First-principles data

Q: What does RPBE give for a single Ag adatom at a type-A step edge (square microfacet) of Rh(111)?
A: The adatom energy at the step bottom relative to the terrace is -0.483 eV.

Task: estimate the RPBE result for isolated Zr(ads) at step B (triangular microfacet) of Ru(0001).
Answer: adatom energy at the step bottom relative to the terrace -0.589 eV

Q: What does RPBE give for a single In adatom at a close-packed step of Au(100)?
A: The adatom energy at the step bottom relative to the terrace is -0.034 eV.

Q: What does r2SCAN+rVV10 give for a single Ni adatom at a close-packed step of Cu(100)?
A: The adatom energy at the step bottom relative to the terrace is -0.506 eV.

Q: What does RPBE give for a single Co adatom at a type-A step edge (square microfacet) of Mg(0001) (remark: the adatom is metastable, as it's lower once it enters or rearranges the surface)?
A: The adatom energy at the step bottom relative to the terrace is -0.824 eV.